4H-SiC (P63mc) with Sb on 2.08% of the Si sites (1.0×10²¹ cm⁻³), periodic array of neutral dopants, site beside 4 C (hexagonal), at the undoped r2SCAN lattice, site symmetry 3m, no spin-orbit coupling; HSE06 on r2SCAN geometries (remark: this method missed its lab check; another form is close in energy, and other methods may prefer it); cc component of the optical mass tensor for undoped host bands rigidly filled to the same electron density: 0.616 m0; m*_opt ⊥ c (undoped host, rigid bands, same n): 0.364 m0
Ta-substituted 2H-WSe2 (P63/mmc, 3.12% of W replaced, N_Ta = 5.0×10²⁰ cm⁻³), bulk layered crystal, periodic array of neutral dopants, at the undoped r2SCAN+rVV10 lattice, no spin-orbit coupling; LAK on r2SCAN+rVV10 geometries (remark: the same calculation in HSE06 missed its lab check); conductivity effective mass along c for the undoped host with rigid bands at the same hole concentration: 1.08 m0; conductivity effective mass perpendicular to c for the undoped host with rigid bands at the same hole concentration: 0.754 m0
Al-doped InGaZnO4 (R3m, 4% of Zn sites, 4.9×10²⁰ cm⁻³), crystal with Ga and Zn in separate layers, periodic array of neutral dopants, at the undoped r2SCAN lattice, no spin-orbit coupling; TASK on r2SCAN geometries (remark: the same calculation in HSE06 missed its lab check); cc component of the optical mass tensor for undoped host bands rigidly filled to the same electron density: 0.376 m0; m*_opt ⊥ c (undoped host, rigid bands, same n): 0.366 m0
P-4m2 Si3Ge doped with 1.5×10²¹ cm⁻³ Sb (12.5% of the Ge sites), ordered alloy, periodic array of neutral dopants, at the undoped r2SCAN lattice, no spin-orbit coupling; DFT (r2SCAN) (remark: the same calculation in HSE06 missed its lab check); cc component of the optical mass tensor for undoped host bands rigidly filled to the same electron density: 0.491 m0; m*_opt ⊥ c (undoped host, rigid bands, same n): 0.447 m0
2H-MoSe2 (P63/mmc) with 12.5% of the Mo atoms replaced by Nb (2.0×10²¹ cm⁻³), bulk layered crystal, periodic array of neutral dopants, at the undoped r2SCAN+rVV10 lattice, no spin-orbit coupling; r2SCAN on r2SCAN+rVV10 geometries (remark: the same calculation in HSE06 missed its lab check); conductivity effective mass along c for the undoped host with rigid bands at the same hole concentration: 1.53 m0; conductivity effective mass perpendicular to c for the undoped host with rigid bands at the same hole concentration: 0.905 m0
O-site-doped ZnO (P63mc, [F]/([F]+[O]) = 2.78%, N_F = 1.2×10²¹ cm⁻³), periodic array of neutral dopants, at the undoped r2SCAN lattice, no spin-orbit coupling; HSE06 on r2SCAN geometries (remark: this method missed its lab check); cc component of the optical mass tensor for undoped host bands rigidly filled to the same electron density: 0.435 m0; m*_opt ⊥ c (undoped host, rigid bands, same n): 0.453 m0
2H-MoSe2 (P63/mmc) with 6.25% of the Se atoms replaced by Cl (2.0×10²¹ cm⁻³), bulk layered crystal, periodic array of neutral dopants, at the undoped r2SCAN+rVV10 lattice, no spin-orbit coupling; r2SCAN on r2SCAN+rVV10 geometries (remark: the same calculation in HSE06 missed its lab check); cc component of the optical mass tensor for undoped host bands rigidly filled to the same electron density: 0.777 m0; m*_opt ⊥ c (undoped host, rigid bands, same n): 0.782 m0
Ta-substituted 2H-WS2 (P63/mmc, 4.17% of W replaced, N_Ta = 7.7×10²⁰ cm⁻³), bulk layered crystal, periodic array of neutral dopants, at the undoped r2SCAN+rVV10 lattice, no spin-orbit coupling; r2SCAN on r2SCAN+rVV10 geometries (remark: the same calculation in HSE06 missed its lab check); conductivity effective mass along c for the undoped host with rigid bands at the same hole concentration: 0.957 m0; conductivity effective mass perpendicular to c for the undoped host with rigid bands at the same hole concentration: 0.728 m0
P-4m2 phase of Si3Ge with aluminum substituted for 0.694% of its silicon atoms (2.5×10²⁰ dopants per cm³), ordered alloy, periodic array of neutral dopants, site beside 2 Si and 2 Ge, at the undoped r2SCAN lattice, site symmetry mm2, no spin-orbit coupling; DFT (r2SCAN) (remark: the same calculation in HSE06 missed its lab check; another form is close in energy, and other methods may prefer it); conductivity effective mass along c for the undoped host with rigid bands at the same hole concentration: 0.314 m0; conductivity effective mass perpendicular to c for the undoped host with rigid bands at the same hole concentration: 0.319 m0
As-substituted 2H-WSe2 (P63/mmc, 1% of Se replaced, N_As = 3.2×10²⁰ cm⁻³), bulk layered crystal, periodic array of neutral dopants, at the undoped r2SCAN+rVV10 lattice, no spin-orbit coupling; TASK on r2SCAN+rVV10 geometries (remark: the same calculation in HSE06 missed its lab check); conductivity effective mass along c for the undoped host with rigid bands at the same hole concentration: 0.917 m0; conductivity effective mass perpendicular to c for the undoped host with rigid bands at the same hole concentration: 0.777 m0
Si3Ge (P-4m2) with Al on 12.5% of the Ge sites (1.5×10²¹ cm⁻³), ordered alloy, periodic array of neutral dopants, at the undoped r2SCAN lattice, no spin-orbit coupling; HSE06 on r2SCAN geometries (remark: this method missed its lab check); conductivity effective mass along c for the undoped host with rigid bands at the same hole concentration: 0.374 m0; conductivity effective mass perpendicular to c for the undoped host with rigid bands at the same hole concentration: 0.375 m0
2H-MoSe2 (P63/mmc) with As on 2.08% of the Se sites (6.7×10²⁰ cm⁻³), bulk layered crystal, periodic array of neutral dopants, at the undoped r2SCAN+rVV10 lattice, no spin-orbit coupling; TASK on r2SCAN+rVV10 geometries (remark: the same calculation in HSE06 missed its lab check); conductivity effective mass along c for the undoped host with rigid bands at the same hole concentration: 1.22 m0; conductivity effective mass perpendicular to c for the undoped host with rigid bands at the same hole concentration: 0.854 m0
InGaZnO4 (R3m) with Sc on 25% of the Zn sites (3.1×10²¹ cm⁻³), crystal with Ga and Zn in separate layers, periodic array of neutral dopants, at the undoped r2SCAN lattice, no spin-orbit coupling; LAK on r2SCAN geometries (remark: the same calculation in HSE06 missed its lab check); cc component of the optical mass tensor for undoped host bands rigidly filled to the same electron density: 0.960 m0; m*_opt ⊥ c (undoped host, rigid bands, same n): 0.555 m0
InGaZnO4 (R3m) with Zr on 11.1% of the Ga sites (1.4×10²¹ cm⁻³), crystal with Ga and Zn in separate layers, periodic array of neutral dopants, at the undoped r2SCAN lattice, no spin-orbit coupling; DFT (r2SCAN) (remark: the same calculation in HSE06 missed its lab check); cc component of the optical mass tensor for undoped host bands rigidly filled to the same electron density: 0.519 m0; m*_opt ⊥ c (undoped host, rigid bands, same n): 0.444 m0
ZnO (P63mc) with La on 6.25% of the Zn sites (2.6×10²¹ cm⁻³), periodic array of neutral dopants, at the undoped r2SCAN lattice, no spin-orbit coupling; LAK on r2SCAN geometries (remark: the same calculation in HSE06 missed its lab check); cc component of the optical mass tensor for undoped host bands rigidly filled to the same electron density: 0.567 m0; m*_opt ⊥ c (undoped host, rigid bands, same n): 0.586 m0
InGaZnO4 (R3m) with Ge on 25% of the Ga sites (3.1×10²¹ cm⁻³), crystal with Ga and Zn in separate layers, periodic array of neutral dopants, at the undoped r2SCAN lattice, no spin-orbit coupling; LAK on r2SCAN geometries (remark: the same calculation in HSE06 missed its lab check); cc component of the optical mass tensor for undoped host bands rigidly filled to the same electron density: 0.960 m0; m*_opt ⊥ c (undoped host, rigid bands, same n): 0.555 m0
Si3Ge (P-4m2) with P on 2.08% of the Si sites (7.5×10²⁰ cm⁻³), ordered alloy, periodic array of neutral dopants, site beside 4 Si, at the undoped r2SCAN lattice, site symmetry -42m, no spin-orbit coupling; HSE06 on r2SCAN geometries (remark: this method missed its lab check; another form is close in energy, and other methods may prefer it); cc component of the optical mass tensor for undoped host bands rigidly filled to the same electron density: 0.414 m0; m*_opt ⊥ c (undoped host, rigid bands, same n): 0.443 m0
ZnO (space group P6_3mc) doped with 5.9×10²⁰ cm⁻³ of Zr replacing 1.39% of the Zn atoms, periodic array of neutral dopants, at the undoped r2SCAN lattice, no spin-orbit coupling; DFT (r2SCAN) (remark: the same calculation in HSE06 missed its lab check); cc component of the optical mass tensor for undoped host bands rigidly filled to the same electron density: 0.457 m0; m*_opt ⊥ c (undoped host, rigid bands, same n): 0.477 m0
Si3Ge (P-4m2) with P on 6.25% of the Ge sites (7.5×10²⁰ cm⁻³), ordered alloy, periodic array of neutral dopants, at the undoped r2SCAN lattice, no spin-orbit coupling; DFT (r2SCAN) (remark: the same calculation in HSE06 missed its lab check); cc component of the optical mass tensor for undoped host bands rigidly filled to the same electron density: 0.426 m0; m*_opt ⊥ c (undoped host, rigid bands, same n): 0.453 m0
GaN (space group P6_3mc) doped with 6.1×10²⁰ cm⁻³ of Si replacing 1.39% of the Ga atoms, periodic array of neutral dopants, at the undoped r2SCAN lattice, no spin-orbit coupling; LAK on r2SCAN geometries (remark: the same calculation in HSE06 missed its lab check); cc component of the optical mass tensor for undoped host bands rigidly filled to the same electron density: 0.346 m0; m*_opt ⊥ c (undoped host, rigid bands, same n): 0.388 m0
Zn-site-doped ZnO (P63mc, [La]/([La]+[Zn]) = 2.78%, N_La = 1.2×10²¹ cm⁻³), periodic array of neutral dopants, at the undoped r2SCAN lattice, no spin-orbit coupling; DFT (r2SCAN) (remark: the same calculation in HSE06 missed its lab check); cc component of the optical mass tensor for undoped host bands rigidly filled to the same electron density: 0.457 m0; m*_opt ⊥ c (undoped host, rigid bands, same n): 0.477 m0
SnO2 (P42/mnm) with Ta on 6.25% of the Sn sites (1.7×10²¹ cm⁻³), periodic array of neutral dopants, at the undoped r2SCAN lattice, no spin-orbit coupling; HSE06 on r2SCAN geometries (remark: this method missed its lab check); cc component of the optical mass tensor for undoped host bands rigidly filled to the same electron density: 0.376 m0; m*_opt ⊥ c (undoped host, rigid bands, same n): 0.463 m0
As-substituted 2H-WS2 (P63/mmc, 1% of S replaced, N_As = 3.7×10²⁰ cm⁻³), bulk layered crystal, periodic array of neutral dopants, at the undoped r2SCAN+rVV10 lattice, no spin-orbit coupling; r2SCAN on r2SCAN+rVV10 geometries (remark: the same calculation in HSE06 missed its lab check); conductivity effective mass along c for the undoped host with rigid bands at the same hole concentration: 0.788 m0; conductivity effective mass perpendicular to c for the undoped host with rigid bands at the same hole concentration: 0.679 m0
Si3Ge (P-4m2) with Te on 4.17% of the Si sites (1.5×10²¹ cm⁻³), ordered alloy, periodic array of neutral dopants, site beside 2 Si and 2 Ge, at the undoped r2SCAN lattice, site symmetry mm2, no spin-orbit coupling; DFT (r2SCAN) (remark: the same calculation in HSE06 missed its lab check; another form is close in energy, and other methods may prefer it); cc component of the optical mass tensor for undoped host bands rigidly filled to the same electron density: 0.508 m0; m*_opt ⊥ c (undoped host, rigid bands, same n): 0.429 m0